Calculated properties

When Mg on Hf's site next to Ta on Hf's site in HfZrO4 (space group Pc) (an ordered alloy, in its lowest form at each charge) is calculated with DFT (r2SCAN) (remark: not checked against measurements), the (1-/0) thermodynamic transition level above the valence band edge is 0.26 eV, the pressure coefficient of the (0/-1) transition level relative to the valence band maximum is 4 meV/GPa and the shift per unit pressure of the (0/-1) trap depth measured from the conduction band edge, E$_{C}$ − E$_{T}$ is 9 meV/GPa.

We ran r2SCAN+rVV10 with HSE06 band edges on P on Mg's site in Mg3CdTe4 (space group P-43m) (an ordered alloy) (remark: spin-orbit coupling matters here, and is left out; the host's gap may be too narrow) and found that its (0/1+) thermodynamic transition level above the valence band edge is 1.55 eV, its (0/1+) thermodynamic transition level below the conduction band edge is 1.20 eV, its (1-/0) thermodynamic transition level above the valence band edge is 2.00 eV and its (1-/0) thermodynamic transition level below the conduction band edge is 0.75 eV.

When the band of the antisymmetric Si-C stretch of CH3 bonded to Si (mixed with the rock of CH3 bonded to Si; 2 modes per cell) at the reacting site after the step O-H* + SiMe3(NMe2) → O-SiMe3* + HNMe2 on GaAs(110) passivated with one OH group on every outermost Ga and one H atom on every outermost As (cell area 1.4 nm²) is calculated with r2SCAN+rVV10 (remark: not checked against measurements; the product may have lower forms), the out-of-plane IR intensity per cell is 0.1 km/mol.

We ran hybrid DFT (HSE06) on the yttrium-beryllium pair (YAl–BeAl) in 2H-AlN (most favourable atomic arrangement for each defect charge) (remark: its two charges lie on unlike sites or axes; not checked against measurements) and found that its (1-/0) thermodynamic transition level above the valence band edge is 1.13 eV, its pressure coefficient of the (0/-1) transition level relative to the valence band maximum is 11 meV/GPa and its shift per unit pressure of the (0/-1) trap depth measured from the conduction band edge, E$_{C}$ − E$_{T}$ is 33 meV/GPa.

We ran r2SCAN on HSE06 geometries on the zirconium-zinc pair (ZrAl–ZnAl) in α-Al$_{2}$O$_{3}$ (charge +1, spin 1/2, about C1 symmetry, nucleus: Zn with 5 O at 1.88 to 2.23 Å, part of the defect, 2.41 Å from the atom with the most spin) (remark: the isotropic part lacks core polarization) and found that its isotropic hyperfine coupling constant of ⁶⁷Zn is -18.6 MHz and its axial component (A∥ − A$_{iso}$)/2 of the ⁶⁷Zn hyperfine tensor is 5.14 MHz.

When an O atom (of a hydroxyl; neighbours Ga at 1.88 Å (which has 4 O), In at 2.24 Å (6 O), Zn at 2.25 Å (5 O); H at 1.001 Å; 1.0 Å from the defect) at interstitial H (charge +1; as a hydroxyl; nearest metals Ga at 2.3 Å, Ga at 2.7 Å, Zn at 2.7 Å, In at 2.8 Å and Zn at 3.0 Å) in non-crystalline InGaZnO$_{4}$ formed by cooling at 270 kelvin per picosecond (broadened by 1 eV, energy scale aligned to the experimental peak of ZnO) is calculated with LAK with a full core hole on r2SCAN geometries (remark: such values missed their lab check; a learned potential made the glass), the leading-edge position of the O K-edge XAS at σ$_{abs}$ = 0.25 Mb is 533.81 eV, the spectral centroid E$_{c}$ of the oxygen K-edge absorption in the range 528 to 548 eV is 539.58 eV, the X-ray absorption peak energy E$_{p}$ (O K edge, 1st of 3 peaks) is 535.9 eV, the absorption peak position E$_{peak}$ at the O K edge (peak 2 of 3) is 538.4 eV and the energy of the 3rd of 3 peaks in the O K-edge XAS spectrum is 541.5 eV.

When the band of the Si-O stretch of OH bonded to Si (mixed with the bend of OH bonded to Si; motion of the slab's own bonds; the higher in wavenumber of 2 such; 2 modes per cell) at the reacting site before the step O-H* + SiMe3(NMe2) → O-SiMe3* + HNMe2 on Si$_{0.5}$Ge$_{0.5}$(100), with OH on each dimer's Si and H on its Ge, on alternate sides of the row (cell area 1.2 nm²) is calculated with r2SCAN+rVV10 (remark: not checked against measurements; one random arrangement of the alloy), the out-of-plane IR intensity per cell is 2.1 km/mol.

When a Hf atom (bonded to 5 O at 1.96 to 2.18 Å; 0.7 Å into the amorphous SiO2 from the SiO2/HfO2 interface nearest the channel's upper face) in a stack of HfO$_{2}$/SiO$_{2}$ bilayer on (001)-oriented Si$_{0.75}$Ge$_{0.25}$ epitaxially strained to the Si lattice is calculated with hybrid DFT (HSE06) (remark: one small model of the interface; the alloy is an ordered stand-in), the ground-state intrinsic atomic orbital charge q$_{IAO}$ of Hf is 1.69 e.

We ran TASK on r2SCAN geometries on ZnSe:N (F-43m, N_N = 3.4×10²⁰ cm⁻³, 1.56% of Se sites) (periodic dopants in the neutral charge state, lattice vectors of the r2SCAN-relaxed undoped host, spin-orbit effects omitted) (remark: not checked against measurements) and found that its E$_{VBM}$ − E$_{F}$ of the pure host at equal hole concentration with a homogeneous compensating background charge is 0.092 eV.

We ran r2SCAN+rVV10 on sphalerite-structure GaN:(Mg,Ge) with 8.33 at.% Mg and 8.33 at.% Ge relative to all cations (stress-free, Ga$_{40}$Mg$_{4}$Ge$_{4}$N$_{48}$ SQS supercell, one configuration) and found that its effective coordination of N atoms is 3.9 and its d$_{mean}$(N), bond length is 1.943 angstrom.

We ran DFT (r2SCAN) on Sb-substituted Zn$_{2}$SnO$_{4}$ (P$_{4122}$) (6.25% Sn-site substitution, [Sb] = 7.7×10²⁰ cm⁻³) (periodic dopants in the neutral charge state, lattice vectors of the r2SCAN-relaxed undoped host, spin-orbit effects omitted) (remark: not checked against measurements) and found that its Fermi level position above the conduction band edge of the undoped host in the rigid-band approximation (RBA) at the same electron count is 0.966 eV and its g(E$_{F}$) of the undoped host in the rigid-band model at equal electron concentration is 1.5e+21 per eV per cm³.

When Rh deposition on Rh(111) by thermal ALD with sequential exposures to the amidinate Rh(Me-amd)(CO)2 and to (CH3)2NNH2 (doses: 10 Pa for 2 s then 100 Pa for 10 s, with 5 s purges, Me-amd: N,N'-dimethylacetamidinate) is calculated with a mean-field microkinetic model on optB88-vdW//rev-vdW-DF2 (worse than guessing on published processes) (remark: this model missed its lab check; the model has no sink for the precursor's carbon, so any that stays limits growth; no growth of Rh, with solid C favoured; that may be false, as this functional puts deposition too far uphill), the net Rh loading per cycle at T = 100 °C is 0.0051 atoms/nm² and the net Rh loading per cycle at T = 200 °C is 0.0097 atoms/nm².

We ran PBEsol on r2SCAN geometries on magnesium on the titanium site (MgTi) in RuTi (space group Pm-3m) (chemical potentials bounded by the elemental phases or spontaneous vacancy formation, competing compounds not considered) (remark: not checked against measurements; may not be converged with the cell's size) and found that its Mg impurity formation energy in the Ru-rich limit, referenced to bulk Mg is -0.50 eV and its Mg impurity formation energy in the Ti-rich limit, referenced to bulk Mg is 1.01 eV.

We ran r2SCAN+rVV10 on an anatase TiO$_{2}$ supercell of 16 formula units with 1 In and 1 P substituting for Ti (lowest-energy configuration found, zero stress, space group Pm, axes of the ideal anatase cell with a ≤ b) (remark: not checked against measurements; includes local shifts around the defects) and found that its average Ti polar off-centering along a is 0.000 angstrom, its avg. Ti polar shift ∥ b is 0.010 angstrom and its average polar shift of Ti in the c direction is 0.008 angstrom.

We ran r2SCAN molecular dynamics on one impact of a neutral 25 eV H atom on clean Si(100) (p(2×2), buckled dimers) (normally incident, aimed 1.79 Å from a top-layer Si atom and 0.84 Å from one 1.4 Å deep, substrate temperature 0 K, depths relative to the highest substrate atom, negative above it) (remark: the pseudopotentials make the closest collision's repulsion too low; one trajectory, not a mean) and found that its E$_{kin}$,proj(t = 0.1 fs) is 25.13 eV, its E$_{kin}$,proj(t = 1 fs) is 25.34 eV, its E$_{kin}$,proj(t = 1.9 fs) is 25.72 eV, its E$_{kin}$,proj(t = 2.8 fs) is 26.12 eV, its E$_{kin}$,proj(t = 3.7 fs) is 26.15 eV and its E$_{kin}$,proj(t = 4.6 fs) is 24.00 eV.

We ran DFT (r2SCAN) on the vacancy-titanium pair (VC–TiSi) in 4H-SiC (most favourable atomic arrangement for each defect charge) (remark: the spin is unsure; not checked against measurements) and found that its V$_{rel}$ (q = 0) is 0.6 Å^3, its slope of the defect formation energy versus biaxial strain in the (001) plane (tensile positive) for charge state 0 is 58 meV/%, its strain derivative of the defect formation energy for uniaxial stress along [100] (tensile strain positive), charge state 0, minimum over defect orientations is -10 meV/% and its dE_f/dε for uniaxial stress ∥ [100] (ε > 0 in tension, q = 0, max. over orientations) is 88 meV/%.

When Y,H-codoped polar orthorhombic ZrO$_{2}$ (Pca2₁) with Y on 6.25% of cation sites and H on 3.12% of anion sites (cell relaxed to zero stress, single Zr$_{30}$Y$_{2}$O$_{62}$H$_{2}$ SQS, all units switched together via the tetragonal structure) is calculated with r2SCAN+rVV10, the average displacement of the anions with respect to the cations is 0.551 angstrom and the path-averaged effective charge of an anion is -1.90 e.

We ran HISS on interstitial O near the interface of amorphous HfO2 on amorphous InGaZnO4 (4.5 Å into the amorphous InGaZnO4 from interface 2, bonded to 2 O at charge +2, bonded to 1 In + 2 Zn at charge -2) (remark: one site in one model; a metastable level in HSE06; the defect moves or rebonds away from this site; not converged with the cell's size; its depth differs with its charge; the same calculation in HSE06 missed its lab check) and found that its defect level (-1/-2) above E$_{V}$ of a-InGaZnO$_{4}$ is 2.23 eV.

When (CH$_{3}$)$_{3}$CNH$_{2}$ on ethylbenzene-modified Mo(110) (1.7 ethylbenzene molecules nm⁻²) (1.75 nm² cell, PhEt: ethylbenzene) is calculated with optB88-vdW//rev-vdW-DF2 (remark: the same calculation in rev-vdW-DF2 missed its lab check on clean surfaces; the search may have missed a lower arrangement of the layer), the adsorption energy (negative values indicate binding) is -1.29 eV.

When tin on the zinc site (SnZn) in sphalerite (ZnS) (charge 0, atom: S with 3 Zn at 2.30 to 2.32 Å and 1 Sn at 2.69 Å, 2.7 Å from the defect) is calculated with r2SCAN ΔSCF (remark: such values missed their lab check, which had only other elements), the S 2p XPS chemical shift relative to the defect-free host is -0.60 eV, the initial-state contribution to the S 2p core-level shift relative to the perfect crystal is -0.39 eV and the ΔE$_{B}$(S 2p) due to final-state effects (vs. the pristine host) is -0.21 eV.

When an O atom (bonded to 2 In and 1 Ga; 3.34 Å from the defect) at an O vacancy holding one H (charge +1; as H on metal; the missing O was bonded to 1 In and 2 Ga; nearest metals Ga at 1.9 Å, Ga at 2.1 Å, In at 2.2 Å, Ga at 3.6 Å and Ga at 3.6 Å) in amorphous In-Ga mixed oxide with a molar In-to-Ga ratio of 1:5 is calculated with HSE06 on r2SCAN geometries (remark: such values missed their lab check; a learned potential made the glass), the nuclear quadrupole coupling constant C_Q of ¹⁷O is 6.50 MHz.

We ran rev-vdW-DF2 on a single Sc atom adsorbed on a suspended 2H-MoTe$_{2}$ monolayer (remark: the same atoms are lower as another defect; not checked against measurements) and found that its ΔH$_{f}$ for q = 0 with hcp Sc as the reservoir is 2.38 eV.

When yttrium on the titanium site (YTi) in rutile (TiO$_{2}$) (charge 0, spin 1/2, about C1 symmetry, nucleus: Ti with 6 O at 1.83 to 2.11 Å, 2.11 Å from the atom with the most spin) is calculated with hybrid DFT (HSE06), the principal value of A(⁴⁷Ti) with the smallest magnitude is 2.68 MHz, the ⁴⁷Ti principal hyperfine coupling constant (intermediate in magnitude) is 3.08 MHz, the principal titanium-47 hyperfine parameter of greatest magnitude is 3.44 MHz and the core spin-polarisation contribution to the ⁴⁷Ti Fermi contact term is -0.96 MHz.

We ran DD-PBE0 on HSE06 geometries on the sodium-nitrogen pair ($\mathrm{Na_{i}}$–$\mathrm{N_{O}}$) in α-quartz SiO$_{2}$ (space group P3$_{2}$21) (charge -1, spin 1/2, about C1 symmetry, nucleus: O with 2 Si at 1.63 Å, 4.08 Å from the atom with the most spin) (remark: this charge is never the stable one) and found that its ¹⁷O hyperfine coupling (A$_{xx}$ + A$_{yy}$ + A$_{zz}$)/3 is -9.66 MHz, its ¹⁷O anisotropic hfi parameter (A∥ − a)/2 is -0.81 MHz, its electric quadrupole interaction constant eQV_zz/h of O-17 is -5.50 MHz and its local spin population from Voronoi analysis is 0.018 electrons.